At the optB88-vdW//rev-vdW-DF2 level, rocksalt TiN in Fm-3m (remark: not checked against measurements) shows a harmonic enthalpy of formation at 298 K (from solid Ti and N2 gas at 1 bar) of -1.931 eV/atom.
At the rev-vdW-DF2 level, AlB2-type TiB2 in P6/mmm (remark: not checked against measurements) shows a harmonic enthalpy of formation at 298 K of -1.089 eV/atom.